DFT results

[B3LYP] barite-type KClO₄: computed minimum vertical gap between the valence and conduction bands = 7.94 eV; vs measured: band gap 6.0 eV (approximate value)